| Crystal | System | Method | Result |
|---|---|---|---|
| wurtzite Al0.67Sc0.33N with Ca on 8.33% of the cation sites and Ti on 8.33% of the cation sites | stress-free, one quasi-random Al24Sc16Ti4Ca4N48 cell, lowest unconstrained path found for polarization reversal in 48 formula units | r2SCAN+rVV10 | saddle-point volume per cation site 23.31 Å3; (c/a)_TS 1.278; calculated band-gap energy (at the transition state) 1.20 eV |
| Mg-doped wurtzite ZnS with Mg on 41.7% of cation sites | zero stress, single Zn$_{28}$Mg$_{20}$S$_{48}$ SQS, lowest-energy unconstrained switching path found, 48 f.u. reversed | r2SCAN+rVV10 | saddle-point volume per cation site 42.20 Å3; (c/a)_TS 1.632; calculated band-gap energy (at the transition state) 3.04 eV |
| wurtzite GaN with Fe on 4.17% of the cation sites | stress-free, one quasi-random Ga46Fe2N48 cell | r2SCAN+rVV10 | volume per cation 22.65 Å3; lattice constant ratio (c/a) 1.628; ⟨u⟩ 0.3767; total spin magnetic moment per cell, from a ferromagnetic starting configuration 10 Bohr magnetons |
| wurtzite GaN alloyed with Zn and Zr at 16.7% and 16.7% of the cation sites, respectively | film orientation (0001), +2% biaxial strain, single quasi-random Ga$_{32}$Zn$_8$Zr$_8$N$_{48}$ supercell, lowest unconstrained path located for switching 48 formula units | r2SCAN+rVV10 | saddle-point volume per cation site 24.80 Å3; (c/a)_TS 1.548; calculated band-gap energy (at the transition state) 1.59 eV |